At the r2SCAN level, Ga substituting for Pt (next to 6 Pt, 3 Rh and 3 Ru) in Ru3RhPt (P3m1) (25% Ga) shows a density of states N(E) averaged over approximately EF ± 0.4 eV of 0.997 states/eV per atom.

At the PBEsol level, a Ru_W^0 center in O5 Ru1 W1 (Pmma) (28 atoms/cell) shows a density of states N(E) averaged over approximately EF ± 0.4 eV of 0.404 states/eV per atom.

According to TM, Ag6 Ir2 Ru1 (Immm) has a density of states N(E) averaged over approximately EF ± 0.4 eV of 0.905 states/eV per atom.

At the r²SCAN+D4 level, a Vac_Ba^0 center (16-fold site) in Al6 Ba5 (P-6m2) (33 atoms/cell) shows a density of states N(E) averaged over approximately EF ± 0.4 eV of 0.690 states/eV per atom.

According to PBEsol, ordered TiAuAl0.75In0.25 (Imm2) (remark: doubtful: the average over energy may be far from the value at the Fermi level itself, and can even change the other way) has a density of states N(E) averaged over approximately EF ± 0.4 eV of 0.855 states/eV per atom.

According to AM05, a Mo_Pt^0 center in Mo2 Nb1 Pt1 (P4_2/mmc) (32 atoms/cell) has a density of states N(E) averaged over approximately EF ± 0.4 eV of 1.039 states/eV per atom.

According to r2SCAN, Nb3Mo3Pt2 (R32) (remark: doubtful) has a density of states N(E) averaged over approximately EF ± 0.4 eV of 1.049 states/eV per atom.

According to PBEsol, Se substituting for P in Ca2Ni4PAs3 (P-4m2) (1 in 4) has a density of states N(E) averaged over approximately EF ± 0.4 eV of 0.563 states/eV per atom.